First-principles data

## TiN(100) (clean surface), O atom (bonded to C, and to Ti of the surface) of intact adsorbed HCHO, surface coverage 0.86 nm⁻²
RPBE ΔSCF on r2SCAN+rVV10 geometries results
remark: not checked against measurements
ΔBE(O 1s) vs. O bonded to C in HCHO(g) (adsorbate-free surface work function Φ added): -6.32 eV

## Ta2N (P-31m), Be on Ta's site
r²SCAN results
QTAIM atomic charge q(Be): 1.02 e
Be site moment, m(Be): 0 Bohr magnetons
defect relaxation volume: -3.1 Å³
shortest beryllium-nitrogen distance: 1.77 angstrom

## IrAl (Pm-3m), I trapped at a vacancy of Al, I next to 8 Ir and 6 Al, including the vacancy's formation, I taken from I2 gas, removed Al referred to the pure element
r2SCAN+rVV10 on rescaled r2SCAN geometries results
remark: not checked against measurements; the real crystal is probably full of vacancies, unlike this ideal one
solution energy without ZPE correction: 8.47 eV
solution energy with zero-point vibrational energy (ZPVE) evaluated at the r2SCAN level: 8.49 eV

## amorphous Al₂O₃ with a surface OH density of 7.2 nm⁻², O atom (bonded to C and Hf; O-C 1.40 Å, O-Hf 1.93 Å) of intact adsorbed Hf(OiPr)4, surface coverage 0.45 nm⁻²
r2SCAN on r2SCAN+rVV10 geometries results
remark: one small patch, and a learned potential made the glass; the surface is metastable, as it has a lower form
ground-state Bader charge of O: -1.23 e
Q_Bader of O (final state, incl. core-hole charge): -0.71 e
increase in the adsorbate's Bader electron population with the core hole (an overestimate of the charge transfer): 0.11

## attack of F⁻(aq) that cleaves the Hf–O linkage in HfF₃–OSi(OH)₃ (a molecular model of hafnium silicate), 3 extra explicit H2O, [etchant] = 1 M, incoming ligand coordinates to the metal first
ωB97M-V/C-PCM//B3LYP-D4 results
remark: this method missed its lab check; the metal has fewer neighbors than in many solids, so may react far more easily than its film; the metal may hold too few waters; ωB97M-V's barriers on metals are below measured ones; forms with a further bridge, which can be much lower, were left out
maximum Gibbs energy rise from the reactants or any minimum to a later transition state at 25 °C: 53.7 kJ/mol
log10(k_Eyring/s⁻¹) per bond at 25 °C with 1 mol/L etchant: 3.4

## cubic GaAs, arsenic antisite on the gallium site neighboring tellurium incorporated on the arsenic sublattice, charge 0, spin 1/2, about C3v symmetry, nucleus: Te with 3 Ga at 2.63 Å, part of the defect, 3.43 Å from the atom with the most spin
DD-PBE0 on HSE06 geometries results
remark: the isotropic part lacks core polarization
isotropic ¹²⁵Te hyperfine coupling a: -44.0 MHz
anisotropic ¹²⁵Te hyperfine constant b (A∥ = a + 2b): -14.5 MHz

## Ti(N(CH3)2)2Cl2 adsorbed on Al-terminated γ-TiAl(110) precovered with 7.3 CH3 per nm², 1.37 nm² cell
optB88-vdW//rev-vdW-DF2 results
remark: a rough estimate, and no saddle; the path's top lies elsewhere
molecular penetration barrier of the covering layer, gas-phase reference: 1.31 eV

## bixbyite In2O3 (Ia-3), Ag on In's site, on the In site with 6 O neighbours at a mean 2.18 Å, net spin 1 μB at charge +1 and 0 μB at charge 0, in a metastable form at charge 0
HISS results
remark: this method missed its lab check
donor level (+/0) above Ev: 1.24 eV
donor level (+/0) below Ec: 2.31 eV